{"compound": "decomposition of surface-bound CCHCHCCHCHC to surface-bound CCHCHCCHCC and hydrogen adatom on Rh(211)", "method": "RPBE//rev-vdW-DF2", "forward activation barrier from the adsorbed reactant [eV]": 1.35}
{"compound": "short-circuited Co/wz-AlN/Co heterostructure with all layers (0001)-oriented", "system": "8 cation planes thick, hcp Co strained to fit the film, abrupt single-domain model", "method": "r2SCAN+rVV10", "remark": "not checked against measurements; an electrode reconstructed", "zero-field OOP polarization of the mid-film geometry (layered-hexagonal ref.) [μC/cm²]": 135.7, "D (mid-film) [μC/cm²]": 136.0, "perpendicular strain ε⊥ at the centre of the film, measured from bulk with the same in-plane lattice [%]": 0.1}
{"compound": "gaseous NbO2Br", "system": "name: bromodioxoniobium", "method": "binary-encounter-Bethe (BEB) theory on Hartree-Fock orbitals with an ωB97M-V threshold", "remark": "not checked against measurements; Hartree-Fock's electronic state may differ from DFT's", "total electron ionization cross section at 12 eV [Å²]": 0.126, "total electron ionization cross section at 15 eV [Å²]": 1.18, "total electron ionization cross section at 20 eV [Å²]": 3.58, "total electron ionization cross section at 30 eV [Å²]": 6.73, "total electron ionization cross section at 50 eV [Å²]": 9.33, "total electron ionization cross section at 70 eV [Å²]": 10.0}
{"compound": "reorganized amorphous SiO2 surface with OH termination after HF adsorption to a coverage of 2.8 nm⁻²", "system": "1.45 nm² supercell", "method": "r2SCAN+rVV10", "remark": "a rebuilt layer, which a real surface needn't reach; from a provisional projection; one patch of a glass that a learned potential made", "mean ICOHP per H-O bond, added H with 1 O neighbors [eV]": -9.28, "ICOBI-derived mean bond order of H–O bonds formed by added H having 1 O in the first coordination shell": 0.74}
{"compound": "freestanding HfO2 membrane with (001) faces and 4 cation layers, derived from the tetragonal P42/nmc polymorph", "system": "orientation given for a 3.6 × 3.6 × 5.2 Å bulk cell, top and bottom each with 2 × (O exchanged for 2 F) per 25 Å²", "method": "LDA on r2SCAN+rVV10 geometries", "remark": "not checked against measurements", "polymorph energy of the bulk from which the slab was cut, measured from the monoclinic (P21/c) bulk [meV per cation]": 114.6}
{"compound": "In-Ga-Zn oxide (amorphous, 4:2:3 metal atomic ratio)", "system": "In atom (bonded to 6 O; 2.68 Å from the defect) at interstitial H (charge -1; as a hydroxyl; nearest metals Zn at 2.6 Å, In at 2.6 Å, In at 2.7 Å, Ga at 2.8 Å and Ga at 3.1 Å)", "method": "DFT (r2SCAN)", "remark": "not checked against measurements; a learned potential made the glass; it may ionize in a larger cell; metals trap two of the electrons, and in HSE06 such forms are almost never as stable as charge +1; without the cell's charged background, about 0.2 eV higher per unit of positive charge; with the core hole its sign may differ", "initial-state In 1s core-level shift (CLS) from the mean In binding energy in the defect-free film [eV]": -0.18, "In 1s binding energy shift in the initial-state approximation, relative to the same atom without the defect [eV]": 0.22}
{"compound": "an isolated pair of neutral Cr and Pd atoms", "system": "lowest electronic state found, the interaction energy over the bare nuclei's repulsion", "method": "scalar-relativistic r2SCAN", "remark": "not checked against measurements", "screening function at r = 0.25 Å": 0.177, "screening function at r = 0.3 Å": 0.137, "screening function at r = 0.35 Å": 0.107, "screening function at r = 0.4 Å": 0.0856, "screening function at r = 0.45 Å": 0.0691, "screening function at r = 0.5 Å": 0.0565}
{"compound": "Ga-As bond breaking by H2O in the water-solvated Ga(OH)2(H2O)-AsH2 cluster model of GaAs", "system": "hydrolysis pathway, in pure water, 4 extra water molecules treated explicitly", "method": "r2SCAN-D4/SMD//B3LYP-D4", "remark": "this method missed its lab check; the metal has fewer neighbors than in many solids, so may react far more easily than its film; the metal may hold too few waters; ωB97M-V's barriers on metals are below measured ones", "Δ‡G at 25 °C (greatest increase from the reactants or any preceding local minimum) [kJ/mol]": 69.3, "decadic logarithm of the Eyring–Polanyi rate per bond in s⁻¹ at 25 °C in neat water": 0.7}
{"compound": "2H-WS2", "space_group": "P63/mmc", "system": "Bi on S's site", "method": "G₀W₀@r2SCAN + r2SCAN+rVV10 relaxation energies", "remark": "spin-orbit coupling matters here, and is left out; not converged with the cell's size; not checked against measurements", "charge-state transition level (0/−) referenced to the VBM [eV]": 0.29}
{"compound": "tetragonal Ta4N3", "space_group": "I4/mmm, #139", "system": "W diffusion by exchange with a vacancy, on the Ta site next to a vacancy of Ta, ordered alloy, rich-limit μ from the elements or from spontaneous vacancy formation, ignoring other compounds", "method": "optB86b-vdW on r2SCAN geometries", "remark": "the same calculation in r2SCAN missed its lab check; a lower path may be missing; diffusion in real samples may be far faster", "activation energy for diffusion including vacancy formation in the tantalum-rich limit [eV]": 4.65, "activation energy for diffusion including vacancy formation in the nitrogen-rich limit [eV]": 3.85}
{"compound": "wurtzite AlN co-doped with Mg (8.33% of cation sites) and Hf (8.33% of cation sites)", "system": "single-domain, fully relaxed Al40Mg4Hf4N48 supercell, one special quasi-random structure", "method": "r2SCAN+rVV10", "remark": "not checked against measurements", "piezoelectric coefficient e33 [C/m²]": 1.91, "piezoelectric coefficient e31 [C/m²]": -0.67, "piezoelectric coefficient e15 [C/m²]": -0.31, "effective thin-film piezoelectric coefficient e31,f [C/m²]": -1.40}
{"compound": "first transition state in the aqueous cleavage of the Al-O bond of Al(OH)2(H2O)-OAl(OH)2(H2O) (a cluster model of Al2O3) by acetic acid", "system": "3 further explicit waters, etchant at 1 mol/L, a path on which the metal first binds the new group; at this point: Al-O forms and H transfer", "method": "B3LYP-D4/C-PCM", "interatomic distance r(Al-O) for the bond to the departing group [angstrom]": 1.741, "magnitude of the unstable-mode frequency [cm^-1]": 72, "forming Al–O bond distance [angstrom]": 2.559, "angle θ between the incipient bond and the bond to the leaving group (LG) [°]": 83}
{"compound": "NiF/NiSi2(111) (Si-terminated)", "method": "rev-vdW-DF2", "shortest Ni–Si bond length between adsorbate and surface [angstrom]": 2.28, "nearest-neighbour distance from adsorbate Ni to surface Ni [angstrom]": 2.64, "Ni–F bond length in the adsorbate [angstrom]": 1.82}
{"compound": "gas-phase dissociative electron attachment e⁻ + WF6(NHMe2) → WF5(NHMe2)⁻ + F", "method": "r2SCAN-D4//ωB97X-D3(BJ)", "remark": "not checked against measurements", "Eth (thermochemical, 0 K) [eV]": 3.00}
{"compound": "ZrO2", "space_group": "Pca21", "system": "interstitial Pt, in the growth that favours it most, with chemical potentials relative to the elements of 0 eV for Pt", "method": "r2SCAN with HSE06 band edges", "remark": "a lower state may be missing; not checked against measurements", "defect formation energy ΔHD,q (q = -4, EF = EV) [eV]": 23.65, "formation energy (EF = Eg/2) [eV]": 5.86}
{"compound": "an extra O atom in amorphous W2C", "system": "in one cell, at the highest saddle of the easiest endless path, with nearby atoms W 1.97, W 2.02, C 2.15, W 2.19, W 2.37 Å away", "method": "DFT (r2SCAN)", "remark": "a learned potential made the glass", "Bader atomic charge q(O) [e]": -1.16, "rough estimate of the partial volume of oxygen [Å^3]": 7.5, "max. displacement u_max of the host atoms (reached by C) [angstrom]": 1.01}
{"compound": "amorphous InGaO_x (In/Ga = 1/2)", "system": "Ga atom (bonded to 4 O at 1.81 to 1.90 Å) (the higher in coupling of 2 such), sample 1, generated by quenching, no defect introduced", "method": "r2SCAN with semicore states", "remark": "such values missed their lab check; a learned potential made the glass", "nuclear quadrupole coupling constant C_Q of ⁷¹Ga [MHz]": 17.7}
{"compound": "gaseous MgH(OMe)", "system": "name: hydrido(methoxo)magnesium", "method": "ωB97M-V without VV10//ωB97X-D3(BJ)", "dipole moment μ [D]": 0.14}
{"compound": "the gas-phase dissociation Mo(O)MeCl → Mo(O)Me + Cl", "method": "CCSD(T)//ωB97X-D3(BJ)", "remark": "not checked against measurements; some of this molecule's thresholds have a large triples correction", "bond dissociation energy D_0 [eV]": 4.65}
{"compound": "P21/c HfO2 with 3.12% of the cations replaced by Be, charge-balanced by O vacancies at 1.56% site concentration", "system": "unstressed, disorder represented by a single Hf31BeO63 quasirandom cell", "method": "r2SCAN+rVV10", "remark": "not checked against measurements", "mean optical dielectric constant": 4.51}
{"compound": "wurtzite GaN", "space_group": "P63mc", "system": "B on Ga's site next to Mg on Ga's site, charge -1, atom: Mg with 4 N at 2.02 to 2.09 Å, part of the defect", "method": "HSE06 ΔSCF on r2SCAN geometries", "remark": "such values missed their lab check, which had only other elements; the frozen core may make Mg's shifts 10 to 20% too large", "Mg 2p core-level shift with respect to Mg_Ga in the -1 charge state [eV]": 0.20}
{"compound": "gaseous RhF(CO)2⁻", "system": "doublet, anion of: dicarbonylfluororhodium", "method": "ωB97X-D3(BJ)", "minimum Hirshfeld spin population of an individual coordinated CO": 0.16, "maximum Hirshfeld spin on an individual carbonyl ligand": 0.17}
{"compound": "diamond (C)", "system": "substitutional Pt impurity, charge state +1, 1 unpaired electron, free-carrier scattering neglected, defect concentration 1 × 10²⁰ cm⁻³", "method": "HSE06 (partly with r2SCAN force constants) + T-matrix and Boltzmann transport", "remark": "the same calculation in r2SCAN missed its lab check on dopants that give free carriers; leaves out scattering by the defect's spin or reorientation; rough, as its electronic state depends on the k-points; the force constants are rough", "suppression of the phonon thermal conductivity at 300 K [%]": 86, "thermal resistivity increment ΔW (300 K) [m K/kW]": 2.4}
{"compound": "Si3H8 on the Sc/Si-terminated ScSi(010) surface (c < a < b setting)", "method": "RPBE//rev-vdW-DF2", "remark": "the same calculation in rev-vdW-DF2 missed its lab check on binding energies; some starts fell apart, so it may be short-lived", "Gibbs adsorption energy within the harmonic approximation at 200 °C and 10 Pa [eV]": 0.50, "Gibbs adsorption energy within the harmonic approximation at 300 °C and 10 Pa [eV]": 0.82, "Gibbs adsorption energy within the harmonic approximation at 400 °C and 10 Pa [eV]": 1.14}